trigonal Al2Ga2PSb3 (P3m1)
functional: PET-OMAD-S (machine-learned potential)
remark: doubtful: the cell and its end members may not have kept one structure
excess enthalpy over a mechanical mixture of P3m1 GaAlP2 and P3m1 GaAlSb2: 38.81 meV per atom